DFT results

1. tetrarooseveltite (BiAsO4), (001)-oriented surface, film 5.8 angstroms in thickness: HSE06 theoretical bandgap 4.01 eV
2. alpha-cristobalite SiO2(001) surface, film 8.6 angstroms in thickness: r2SCAN theoretical bandgap 4.32 eV; vs observed: bulk SiO2 (phase not stated): band gap 9.0 eV (indirect)
3. NiAs-type AlAs (P63/mmc), (11-20) surface, 3.7 Å film: PBE theoretical bandgap 0.00 eV; vs observed: bulk AlAs (F-43m): band gap 2.16 eV (298 K)
4. Ge3Sb2Se3Te3 (Cm): r2SCAN theoretical bandgap 0.52 eV
5. orthorhombic Sb2Se3 (Pnma), sheet, 1 layer: PBE0@PBE theoretical bandgap 1.98 eV; vs observed: bulk Sb2Se3 (orthorhombic, Pnma): band gap 1.2 eV
6. HfZrS4 (No. 10), free-standing 2D crystal, layer count 2: HSE06@PBE theoretical bandgap 1.96 eV
7. Mg5ZnO6 (No. 12): r2SCAN theoretical bandgap 4.43 eV
8. ZnWO4(001) surface (No. 13), film 7.4 angstroms in thickness: HSE06@PBE theoretical bandgap 3.89 eV